Calculated properties

unsupported 8-cation-layer (110) slab cleaved from ferroelectric o-HfO2 (Pca21), polar axis: c, biaxial strain: -1.5%, adsorbates: none by one-shot HSE06 on r2SCAN+rVV10 orbitals and geometries (remark: not checked against measurements) => E_surf (mean of both faces, relative to the equally strained crystal) 1.75 J/m², energy above the unstrained bulk P21/c phase 582.2 meV per cation, total energy of the uncleaved crystal at matching strain relative to that of undeformed monoclinic bulk (space group P21/c) 98.0 meV per cation